Computed values

compound; space group; method; remark; longitudinal speed of sound in a polycrystal [km/s]; transverse speed of sound in a polycrystal [km/s]; elastic Debye temperature [K]; expt.
Al₂In₂PSbAs₂; Cmm2, #35; MACE-MPA-0 (machine-learned potential); -; 4.641; 2.439; 270.7; -
Ni₃CuTi₁₂; I4/mmm, #139; PBEsol; -; 6.026; 3.024; 411.0; -
Ir₃Ru₃Zr₂HfSc₃; Imm2, #44; PBEsol; -; 5.193; 2.760; 360.6; -
Co2Pt2Cu3; C2/m; PBEsol; -; 4.799; 2.383; 344.4; -
half-Heusler NiTiGe; F4̄3m, #216; HISS; -; 6.712; 3.823; 519.3; -
cubic TiS₂; Fd3̄m, #227; MACE-MPA-0 (machine-learned potential); -; 4.960; 2.800; 341.3; TiS2 (P-3m1): Debye temperature = 234 K (calorimetric, from T^3 term below 7 K, low-temperature heat capacity)
Mn3Ru2CoAs3; Amm2; PBEsol; -; 5.629; 2.857; 399.6; -
SnPdBa; P2₁3, #198; SevenNet-0 (machine-learned potential); -; 2.657; 0.846; 90.91; -
Al₃BAs₃P; Cm, #8; r²SCAN; -; 6.712; 3.932; 479.6; -
Zr₄SeS₇; R3m, #160; GFN1-xTB (tight binding); -; 3.449; 1.912; 217.5; -
ZnCu; Fd-3m; SevenNet-0 (machine-learned potential); -; 3.951; 1.403; 201.2; ZnCu (Pm-3m): Debye temperature = 299 K
Ga₅In₃P₄As₄; Cm, #8; MACE-MPA-0+D3(BJ) (machine-learned potential); -; 4.832; 2.556; 296.4; -
Na₄K₂RbCsSe₄; I4mm, #107; PBEsol; -; 3.300; 1.791; 191.2; -
Ni₄Pt₅; C2/m, #12; PBEsol; -; 4.687; 2.302; 326.1; -
fcc NpH₂; -; MACE-MPA-0 (machine-learned potential); not the ground state; 2.632; 1.164; 170.2; -
Zn₂Ag₃CuSi₂S₈; C2, #5; PBEsol; -; 4.993; 2.366; 294.8; -